Calculated properties

## monoclinic W2MoNbTe8 (space group Pm)
PBE+D3(BJ) results
mean nearest-neighbour (NN) distance of tungsten for a coordination number of 8: 2.793 Å
mean nearest-neighbour (NN) distance of molybdenum for a coordination number of 8: 2.791 Å